Task: estimate the r2SCAN result for the (132) facet of ZnBe2O3 (Imm2).
Answer: surface energy γ 1.34 J/m^2

Task: estimate the r2SCAN result for the (100) facet of Mn7Co (Im-3m).
Answer: surface energy γ 1.70 J/m^2

Task: estimate the r²SCAN+rVV10 result for the (111) facet of TlYTe4 (P4/mcc).
Answer: surface energy γ 0.49 J/m^2

Task: estimate the r2SCAN result for the (0001) surface of MnCo4 (R-3m).
Answer: surface energy γ 2.44 J/m^2

Q: What does r2SCAN give for the (010) surface of ZnF2 (Pbcn)?
A: The surface energy γ is 0.64 J/m^2.

Task: estimate the r2SCAN result for the (100) facet of Li3MgGeP3 (Cc) (remark: may be polar).
Answer: surface energy γ 0.72 J/m^2

Q: What does r2SCAN give for the (001) facet of BaNi2P8 (I4/mmm) (no spin) (remark: perhaps lowered by a distortion)?
A: The surface energy γ is 0.37 J/m^2.

Q: What does PBEsol give for the (210) facet of A15 Mo3Ir?
A: The surface energy γ is 3.15 J/m^2.

Task: estimate the r²SCAN+U result for the (41-50) facet of CsFeF6 (R-3) (remark: perhaps lowered by a distortion).
Answer: surface energy γ 0.11 J/m^2

Q: What does r2SCAN give for the (110) facet of B1 InP?
A: The surface energy γ is 0.62 J/m^2.
Experiment gives InP (F-43m) a surface energy of 0.86 J/m² (single crystal, (110) face, indentation bend fracture).

Task: estimate the r2SCAN result for the (1-10) surface of GeSiB2As4O13 (P1) (remark: may be polar).
Answer: surface energy γ 0.59 J/m^2

Task: estimate the r2SCAN result for the (310) facet of GdTiNbO6 (Pna21).
Answer: surface energy γ 1.06 J/m^2

Q: What does r2SCAN give for the (100) surface of Gd3Al5O12 (Ia-3d)?
A: The surface energy γ is 1.74 J/m^2.

Task: estimate the r2SCAN result for the (101) facet of L10 FePd.
Answer: surface energy γ 1.79 J/m^2

Task: estimate the r²SCAN+rVV10 result for the (14-50) facet of TlCu3In6GeTe13 (R3) (remark: may be polar).
Answer: surface energy γ 0.48 J/m^2

Q: What does r2SCAN give for the (211) surface of MnFeSi2 (Fm-3m)?
A: The surface energy γ is 1.55 J/m^2.

Q: What does r2SCAN give for the (101) facet of SrPt2As2 (I4/mmm)?
A: The surface energy γ is 0.41 J/m^2.

Task: estimate the r2SCAN result for the (100) facet of Ni3Rh8 (C2/m).
Answer: surface energy γ 2.58 J/m^2

Q: What does r²SCAN+rVV10 give for the (111) facet of FeTe2 (Pa-3)?
A: The surface energy γ is 0.65 J/m^2.

Q: What does r²SCAN+rVV10 give for the (230) facet of Ti3Ru2OsP3 (Pnma)?
A: The surface energy γ is 2.27 J/m^2.

Q: What does r²SCAN+rVV10 give for the (0001) facet of Li2CdTe2 (P3m1) (remark: may be polar)?
A: The surface energy γ is 0.46 J/m^2.

Q: What does r2SCAN give for the (01-12) surface of YInN2 (P3m1)?
A: The surface energy γ is 1.49 J/m^2.

Q: What does r2SCAN give for the (20-1) surface of Ba2Te7O16 (C2)?
A: The surface energy γ is 0.25 J/m^2.

Task: estimate the PBEsol result for the (110) facet of SrGa4ThN6 (Cm).
Answer: surface energy γ 1.29 J/m^2